DFT-HSE06 predicts that Ga<sub>3</sub>P<sub>2</sub>As (#156) (+1.5% biaxial strain in the (0001) plane) has a calculated band gap of 1.8 eV.

DFT-PBEsol gives HgPb<sub>3</sub>S<sub>3</sub>Te (#25) a calculated band gap of 0.0 eV.